First-principles data

Ti2MoGe2 in P4/mbm by PBEsol → density of states within about 0.2 eV of the Fermi level 0.394 states/eV per atom, shear modulus (Hill average) 90.95 GPa, Young's modulus (Hill average) 231.9 GPa, elastic constant C11 278.9 GPa, elastic constant C12 186.7 GPa, elastic constant C13 101.1 GPa
Al3CoRh2 in #123 by MACE-MPA-0 (machine-learned potential) → elastic constant C44 120.1 GPa, Poisson's ratio (Hill average) 0.272, longitudinal speed of sound in a polycrystal 6.829 km/s, transverse speed of sound in a polycrystal 3.820 km/s, elastic Debye temperature 539.7 K
PtS2Cl2 in C2/m, sheet, 3 layers by TASK → electron affinity 6.27 eV
Ru3HfC in #221, B-on-C substitution, substituted fraction x = 1/8 by r2SCAN → lattice constant a 4.063 Å, mean distance from the doped site to its 6 nearest neighbours 2.059 Å, change in volume per atom 0.275 %
LiNbO3-type magnesium metatitanate, Ca-on-Ti substitution, substituted fraction x = 1/8 by BEEF-vdW → net spin moment of the cell 2 μB, largest spin moment on one atom 0.470 μB
W4Ge3Si5 in #38 by MS2 → density of states within about 0.4 eV of the Fermi level 0.174 states/eV per atom
B2 ErZn in Pm-3m, (110) surface, 9.9 Å film by PBEsol (remark: doubtful: the run may have ended in a false, metastable or unconverged electronic or spin state) → surface energy 1.15 J/m²
SnCa3 in #194, neutral native Sn interstitial, 24-atom host supercell by r2SCAN+SOC → density of states within about 0.4 eV of the Fermi level 0.326 states/eV per atom
Sn2Pd2Y in #129, (100) face, 6.6 Å thin film by r2SCAN+SOC → density of states within about 0.2 eV of the Fermi level 0.598 states/eV per atom
Ni2CuSn in Pmmm by MS1 (remark: doubtful: it includes the strain energy of another functional's geometry) → formation energy -0.11 eV per atom
Al2Ga2InN5 in #44 by MVS → theoretical widest gap near the Fermi level 2.586 eV, theoretical gap between filled and empty levels 2.586 eV
LaSc2Ga4 in Immm, (100) surface, 6.1 Å film by HSE06 → density of states within about 0.2 eV of the Fermi level 0.602 states/eV per atom
D019 Fe3Ga in P63/mmc, Co substituting for Fe, 1 in 18 by HSE06 (remark: doubtful: it includes the strain energy of another functional's geometry) → substitution energy -0.41 eV
GaFeZr4 in #124, (110) face, 9.1 Å thin film by HISS → density of states within about 0.2 eV of the Fermi level 0.606 states/eV per atom
dititanium carbide (Ti2C) in #227 by r2SCAN+D3(BJ)-ATM → density of states within about 0.4 eV of the Fermi level 0.497 states/eV per atom
Mn5V4Nb in #123, (101) face, 11.3 Å thin film by r2SCAN+rVV10 (remark: doubtful: it includes the strain energy of another functional's geometry) → surface energy 3.90 J/m²
Al3CuPt2 in #115, Sn-on-Al substitution (next to 4 Pt), substituted fraction x = 1/12 by r2SCAN → lattice constant a 4.190 Å, lattice constant c 11.67 Å, mean distance from the doped site to its 4 nearest neighbours 2.641 Å, change in volume per atom 1.892 %
SnPb2S2Te in #164, (10-10) face, 11.1 Å thin film by r2SCAN (remark: doubtful: the cell's symmetry or starting geometry may have kept it from a lower structure) → surface energy 0.26 J/m²
Al3Pd4Y in #166, Ge-on-Al substitution (7-fold site), substituted fraction x = 1/12 by PET-MAD-S 1.6 (machine-learned potential) → substitution energy 0.61 eV
ZnCoFe in #107 by r2SCAN → density of states within about 0.2 eV of the Fermi level 0.647 states/eV per atom, mean Fermi velocity 3.812 10⁵ m/s, spin polarisation near the Fermi level -54.14 %, largest spin moment on one atom 3.016 μB
Al5V4 in #139, (001) face, 3.5 Å thin film by PBEsol → density of states within about 0.2 eV of the Fermi level 1.184 states/eV per atom
AlAu in #129, neutral C interstitial, 32-atom host supercell by HSE06 → density of states within about 0.4 eV of the Fermi level 0.192 states/eV per atom
SnAu4Mg3 in #229 by TM → density of states within about 0.4 eV of the Fermi level 0.285 states/eV per atom
WMoRhAl5 in P4/mmm by optB86b-vdW → density of states within about 0.4 eV of the Fermi level 0.669 states/eV per atom
Sc5RuAu4 in P4/mmm by r2SCAN → lattice constant a 3.320 Å, lattice constant c 17.00 Å, density 9.873 g/cm³, mean distance to the nearest neighbour 2.878 Å, shortest distance between two atoms 2.792 Å
Cd2Mg2S3Se in #8, neutral Mg monovacancy (next to 3 S and 1 Se), 32-atom host supercell by PBEsol (remark: doubtful: the moment doesn't fit the electron count, so bands are partly filled on this k-mesh) → net spin moment of the cell 1.69 μB, largest spin moment on one atom 0.342 μB
ZnBa2O3 in #15, Na-on-Ba substitution (site 2 of 2), substituted fraction x = 1/8 by HSE06 (remark: doubtful: the run may have ended in a false, metastable or unconverged electronic or spin state) → theoretical widest gap near the Fermi level 3.603 eV, theoretical gap between filled and empty levels 0.000 eV
zinc orthosilicate phase II, In-on-Zn substitution, substituted fraction x = 1/12 by PET-OMat-S (machine-learned potential) → substitution energy 1.19 eV
Sc2LaNO2 in #164, neutral Sc monovacancy, 24-atom host supercell by LDA → density of states within about 0.4 eV of the Fermi level 0.215 states/eV per atom
Fe4PtRe3 in #42 by r2SCAN → density of states within about 0.4 eV of the Fermi level 0.921 states/eV per atom
TiZrHf2N4 in #166, (11-20) face, 4.7 Å thin film by optPBE-vdW → work function 3.72 eV
InPt6Nb in #123 by rev-vdW-DF2 → density of states within about 0.4 eV of the Fermi level 0.414 states/eV per atom